Computed values

## a free-standing (101) film of 6 cation layers cut from tetragonal (P42/nmc) HfO2, indexed on a 3.6 × 3.6 × 5.2 Å cell, 1×2 cell, bare
r2SCAN on r2SCAN+rVV10 geometries results
remark: not checked against measurements; it may have no barrier to the lower form; only metastable
surface energy (mean of both faces): 1.30 J/m²
energy relative to the bulk monoclinic (P21/c) phase: 449.1 meV per cation
magnitude of the difference between its faces' vacuum levels: 0.00 eV

## freestanding (010)-oriented monoclinic Hf0.5Zr0.5O2 (P21/c) thin film with a thickness of 6 cation layers, alternating planes of hafnium and zirconium, oxygen atoms added as peroxide, 2 on each face per 27 Å² cell
one-shot HSE06 on r2SCAN+rVV10 orbitals and geometries results
remark: not checked against measurements
surface energy (mean of both faces, relative to the crystal and free O2 at 0 K): 1.64 J/m²
energy relative to the bulk monoclinic (P21/c) phase and free O2 at 0 K: 453.4 meV per cation
energy change from the bare film (per O added as a peroxide, taking up O2, negative if favorable): 0.236 eV
change in ionisation energy from the bare film (from the bulk band edge, mean of both faces): 0.02 eV

## free-standing (100) slab of tetragonal (P42/nmc) ZrO2 with 8 cation layers, indexed in a 3.6 × 3.6 × 5.2 Å basis, double-sided NH3 adsorption, 3 per side per 37 Å² cell
LDA on r2SCAN+rVV10 geometries results
remark: not checked against measurements
surface energy (mean of both faces, relative to the crystal and free NH3 at 0 K): 0.07 J/m²
energy relative to the bulk monoclinic (P21/c) phase and free NH3 at 0 K: 75.3 meV per cation
energy of the crystal that it was cut from relative to the bulk monoclinic (P21/c) phase: 54.7 meV per cation